When Pb2 Sn1 Sr1 Te4 in P4/mmm (+0.75% shear deformation between [110] and [001]) is calculated with HSE12, the calculated band gap Eg is 1.08 eV.
We ran PBEsol on Pb3 S2 Se4 Zn3 in P3m1 and found that its direction-averaged hole mass mh (harmonic mean) is 1.224 m0.
We ran PBEsol on Al13 P2 in R-3m and found that its formation energy per atom is 0.22 eV/atom.
We ran r2SCAN on MgCd2Hg2S5 in R3m (at 4 GPa) and found that its volume change is -5.699 %.
When Nb3 Pd4 Si4 in Immm is calculated with HSE06, the calculated band gap Eg is 0.00 eV.
When Al2 In1 N4 Sc1 in C2/m is calculated with r2SCAN, the CBM effective mass is 0.61 m0.
When ScGaCl6 in C2 is calculated with HSE06+D3, the average nearest-neighbor distance at the 6-coordinate Sc site is 2.490 Å.
We ran r2SCAN on TaPt2S4Te2 in C2/m (+4.5% biaxial strain in the (001) plane, other dimensions held) and found that its average nearest-neighbor distance is 2.509 Å, its shortest bond length from S to its first coordination sphere is 2.412 Å and its longest S bond length in the first coordination shell is 2.488 Å.